r2SCAN on a learned potential's geometries predicts that one additional Br atom incorporated in an amorphous TaN matrix (avg. across cells) (remark: a learned potential made the glass) has a mean jump distance along the easiest infinite diffusion path of 1.0 angstrom.